DFT results

Q: What does PET-OMAD-S (machine-learned potential) give for the (110) surface plane of orthorhombic TaTiSi₄ (space group F222, No. 22) (d_slab = 8.3 Å)?
A: The surface energy is 2.62 J/m².

Task: estimate the PET-OMAD-S (machine-learned potential) result for the (100) surface plane of tetragonal Be₂CaGe₂ (space group P4/nmm, No. 129) (d_slab = 8.1 Å).
Answer: surface energy 0.98 J/m²

Task: estimate the PET-MAD-S 1.6 (machine-learned potential) result for the (110) surface of Ta2W2TiC5 (space group I4/mmm) (8.8 Å film).
Answer: surface energy 1.12 J/m²

Q: What does PET-OMat-S (machine-learned potential) give for the (110) surface plane of rocksalt InTe (d_slab = 20.0 Å)?
A: The surface energy is 0.24 J/m².